{"compound": "monoclinic Y4Co2Zn3", "space_group": "P2/m", "method": "r2SCAN", "Co atomic magnetic moment μ(Co) [Bohr magnetons]": 1.25}
{"compound": "tetragonal Fe2Co2NiIrAl2", "space_group": "P-4m2", "method": "r2SCAN", "Fe atomic magnetic moment μ(Fe) [Bohr magnetons]": 3.19, "Ni atomic magnetic moment μ(Ni) [Bohr magnetons]": 0.71, "Ir atomic magnetic moment μ(Ir) [Bohr magnetons]": 0.50, "Al atomic magnetic moment μ(Al) [Bohr magnetons]": -0.04}
{"compound": "orthorhombic NiPt2F11", "space_group": "Ibam", "method": "r²SCAN+U+rVV10", "Ni atomic magnetic moment μ(Ni) [Bohr magnetons]": 1.79, "Pt atomic magnetic moment μ(Pt) [Bohr magnetons]": 0.18}
{"compound": "Heusler Co2VSi", "method": "r2SCAN", "Co atomic magnetic moment μ(Co) [Bohr magnetons]": 1.20, "V atomic magnetic moment μ(V) [Bohr magnetons]": 0.69}
{"compound": "Ba3SrAs3", "space_group": "P213", "method": "r²SCAN+rVV10", "As atomic magnetic moment μ(As) [Bohr magnetons]": 0.04}
{"compound": "NaScVF6", "space_group": "P42nm", "method": "r²SCAN+U", "V atomic magnetic moment μ(V) [Bohr magnetons]": 2.29}
{"compound": "orthorhombic CsRb2RuF6", "space_group": "Pmmn", "method": "r2SCAN", "Ru atomic magnetic moment μ(Ru) [Bohr magnetons]": 0.65}
{"compound": "Rb3NbF6", "space_group": "P-1", "method": "r2SCAN", "Nb atomic magnetic moment μ(Nb) [Bohr magnetons]": 0.98}
{"compound": "tetragonal Sc5Ge2Bi", "space_group": "I4/mcm", "method": "r2SCAN", "Ge atomic magnetic moment μ(Ge) [Bohr magnetons]": -0.04, "Bi atomic magnetic moment μ(Bi) [Bohr magnetons]": -0.05}
{"compound": "triclinic TlCoFe2Cl8", "space_group": "P-1", "method": "r²SCAN+U+rVV10", "Co atomic magnetic moment μ(Co) [Bohr magnetons]": -2.63, "Fe atomic magnetic moment μ(Fe) [Bohr magnetons]": 3.69}
{"compound": "orthorhombic Tl2NpF6", "space_group": "Cmcm", "method": "r²SCAN+U", "Np atomic magnetic moment μ(Np) [Bohr magnetons]": 2.61}
{"compound": "rhombohedral Ba3MgRhO6", "space_group": "R-3c", "method": "r2SCAN", "Rh atomic magnetic moment μ(Rh) [Bohr magnetons]": 0.54}
{"compound": "tetragonal PbPa2NpO8", "space_group": "I-4m2", "method": "r2SCAN", "Np atomic magnetic moment μ(Np) [Bohr magnetons]": 2.67}
{"compound": "tetragonal K6FeBr8", "space_group": "I4/mmm", "method": "r²SCAN+U+rVV10", "Fe atomic magnetic moment μ(Fe) [Bohr magnetons]": 3.69}
{"compound": "orthorhombic Fe2Zn", "space_group": "Cmcm", "method": "r2SCAN", "Zn atomic magnetic moment μ(Zn) [Bohr magnetons]": -0.08}
{"compound": "trigonal SrMnPuO6", "space_group": "P-31c", "method": "r2SCAN", "Mn atomic magnetic moment μ(Mn) [Bohr magnetons]": 2.44, "Pu atomic magnetic moment μ(Pu) [Bohr magnetons]": 2.09}